Simulation summary

## a-InGaZnO4, O atom (bonded to 2 In, 1 Ga and 1 Zn; 3.19 Å from the defect) at an O vacancy (charge 0; the missing O was bonded to 1 In and 3 Ga; nearest metals Ga at 1.8 Å, Ga at 2.3 Å, Ga at 2.3 Å, In at 2.4 Å and Ga at 3.6 Å)
HSE06 on r²SCAN geometries results
remark: such values missed their lab check; a learned potential made the glass; it may ionize in a larger cell
quadrupole coupling C_Q of ¹⁷O: 2.92 MHz